First-principles data

## [Ru(C2H5O7P2)(OH)(H2O)2](aq), octahedral, triplet, ligand bound by 1 alcohol O and 2 phosphoryl O, protonated at phosphoryl O ×2; ligand, in any protonation state: 1-hydroxyethane-1,1-diphosphonate
ωB97M-V/SMD//B3LYP-D4 with no outer waters results
Wiberg bond order from Ru to the ligand's alcohol O: 0.79
lowest Wiberg bond order from Ru to the ligand's phosphoryl O: 0.42
highest Wiberg bond order from Ru to the ligand's phosphoryl O: 0.49
Wiberg bond order from Ru to hydroxide: 0.81
lowest Wiberg bond order from Ru to water: 0.28
highest Wiberg bond order from Ru to water: 0.32